{"compound": "YZr2Ag", "space_group": "P4mm", "method": "r2SCAN meta-GGA", "mean atoms-in-molecules (AIM) charge on Y [e]": 1.13, "mean atoms-in-molecules (AIM) charge on Zr [e]": 0.17, "mean atoms-in-molecules (AIM) charge on Ag [e]": -1.31}
{"compound": "AuC₂Nb₄O", "space_group": "P-6m2", "method": "r2SCAN meta-GGA", "ε″ (interband, 0.5 eV)": 51, "ε″ (interband, 0.75 eV)": 52, "ε″ (interband, 1 eV)": 41, "ε″ (interband, 1.25 eV)": 36, "ε″ (interband, 1.5 eV)": 33, "ε″ (interband, 2 eV)": 20}
{"compound": "ordered TiPdGa₀.₅Al₀.₅", "space_group": "P-6m2", "method": "r2SCAN meta-GGA", "mean atoms-in-molecules (AIM) charge on Ti [e]": 1.25, "mean atoms-in-molecules (AIM) charge on Pd [e]": -1.81, "mean atoms-in-molecules (AIM) charge on Ga [e]": -0.08, "mean atoms-in-molecules (AIM) charge on Al [e]": 1.21}
{"compound": "Bi2In4S9", "space_group": "P-3c1", "method": "r2SCAN meta-GGA", "hole effective mass in the ab plane [m_0]": 1.6, "c-axis hole mass mh,c [m_0]": 1.3}
{"compound": "Cl₆Li₂PbV", "space_group": "R3", "method": "HSE06 hybrid DFT", "maximum absolute site-projected moment within V spheres [μB]": 2.51}
{"compound": "Cl₆Fr₂InNa", "space_group": "Fm-3m", "method": "r²SCAN+rVV10", "highest-frequency Cl NQR line [MHz]": 11.7}
{"compound": "C₁₂H₂₀O₅", "space_group": "C2", "method": "r²SCAN+rVV10", "energy separation between the two highest valence bands [eV]": 0.20}
{"compound": "Ba₂Ga₂InSb₄", "space_group": "C2/m", "method": "r²SCAN+rVV10", "ε″ (interband, 0.5 eV)": 30, "ε″ (interband, 0.75 eV)": 23, "ε″ (interband, 1 eV)": 18, "ε″ (interband, 1.25 eV)": 16, "ε″ (interband, 1.5 eV)": 18, "ε″ (interband, 2 eV)": 17}
{"compound": "CeLi₂Pb₃Se₆", "space_group": "C2/m", "method": "r²SCAN+rVV10", "6s-projected electron count per Pb site in the occupied bands": 1.9, "centre of gravity of the occupied Pb 6s states with respect to the top of the valence band [eV]": -7.13, "6p-projected electron count per Pb site in the occupied bands": 1.6, "5d-projected electron count per Ce site in the occupied bands": 2.1, "4f-projected electron count per Ce site in the occupied bands": 1.0, "centre of gravity of the occupied Ce 4f states with respect to the top of the valence band [eV]": -1.04}
{"compound": "KSnSbTe3", "space_group": "P21/m", "method": "r²SCAN+rVV10", "theoretical direct gap Eg^dir [eV]": 0.84, "theoretical band gap including spin-orbit coupling [eV]": 0.60}
{"compound": "CuF₈In₂", "space_group": "C2/m", "method": "r2SCAN meta-GGA", "magnetic moment [μB/atom]": 0.00}
{"compound": "Au₃Cu₄Zn₂", "space_group": "P-1", "method": "r2SCAN meta-GGA", "avg. Im ε_inter for λ from 800 to 2500 nm": 25}
{"compound": "Ag₂LaZn₅", "space_group": "Immm", "method": "r2SCAN meta-GGA", "density of states at the Fermi level [per eV per atom]": 0.46}
{"compound": "calcium metasilicate", "space_group": "C2/m", "method": "r2SCAN meta-GGA", "3p-projected electron count per Si site in the occupied bands": 0.9, "centre of gravity of the occupied Si 3p states with respect to the top of the valence band [eV]": -4.04, "2p-projected electron count per O site in the occupied bands": 5.2, "centre of gravity of the occupied O 2p states with respect to the top of the valence band [eV]": -2.23}
{"compound": "AsCa₄P₂", "space_group": "I-42d", "method": "r2SCAN meta-GGA", "ε″ (interband, 3 eV)": 8.4, "ε″ (interband, 5 eV)": 8.6}
{"compound": "VFeGa", "space_group": "I4mm", "method": "r2SCAN meta-GGA", "magnetization [T]": 0.20, "Fermi-level spin polarization [%]": -5}
{"compound": "Ba₃GaIn", "space_group": "C2/m", "method": "r2SCAN meta-GGA", "resistivity–mean free path product along the worst axis [×10⁻¹⁶ Ω m²]": 184, "charge-current spin polarization Pj [%]": -16}
{"compound": "BaO₈Se₂Zn", "space_group": "R-3", "method": "r2SCAN meta-GGA", "band gap pressure coefficient [meV/GPa]": 20.9, "theoretical hydrostatic deformation potential of the gap (dE_g/dlnV) [eV]": -1.08, "theoretical logarithmic volume derivative of the minimum direct bandgap [eV]": -1.32, "bulk modulus of elasticity [GPa]": 51.5}
{"compound": "Ba₄GaIr₂O₁₀", "space_group": "Cmc2₁", "method": "r2SCAN meta-GGA", "K/μ": 2.45, "longitudinal elastic wave velocity (vl) [km/s]": 4.58, "shear wave velocity [km/s]": 2.36, "average sound velocity [km/s]": 2.64, "TD [K]": 320, "κph,min [W m⁻¹ K⁻¹]": 0.86}
{"compound": "CaSnIrO6", "space_group": "P-31c", "method": "r2SCAN meta-GGA", "band gap pressure coefficient [meV/GPa]": -9.2, "theoretical hydrostatic deformation potential of the gap (dE_g/dlnV) [eV]": 0.85, "theoretical logarithmic volume derivative of the minimum direct bandgap [eV]": 0.98, "slope of ln(magnetic moment) vs. ln(volume)": 0.14, "bulk modulus of elasticity [GPa]": 92.3}
{"compound": "ordered NbW₁.₅Mo₀.₅", "space_group": "Cmmm", "method": "r2SCAN meta-GGA", "bare Drude plasma energy [eV]": 7.36, "smallest eigenvalue of the unscreened plasma frequency tensor [eV]": 7.19, "energy of the lowest-lying plasmon [eV]": 14.93, "plasmonic figure of merit −ε′/ε″ at 633 nm": 0.18, "solar absorptance αs (opaque) [%]": 34, "light transmittance τv of a 10 nm layer [%]": 19}
{"compound": "Br₆Ca₂Sr", "space_group": "C2/m", "method": "r²SCAN+rVV10", "minimum calcium–bromine bond distance d_min [Å]": 2.89, "minimum strontium–bromine bond distance d_min [Å]": 3.02}
{"compound": "LiS₂SnTl", "space_group": "C2/m", "method": "r²SCAN+rVV10", "minimum lithium–sulfur bond distance d_min [Å]": 2.37, "minimum tin–sulfur bond distance d_min [Å]": 2.55, "minimum thallium–sulfur bond distance d_min [Å]": 3.11}
{"compound": "Au₄CuGeZn₂", "space_group": "R-3m", "method": "r2SCAN meta-GGA", "second-order elastic constant C11 [GPa]": 166, "second-order elastic constant C12 [GPa]": 122, "second-order elastic constant C13 [GPa]": 95.6, "second-order elastic constant C33 [GPa]": 103, "second-order elastic constant C44 [GPa]": 11.6, "second-order elastic constant C14 [GPa]": -16.0}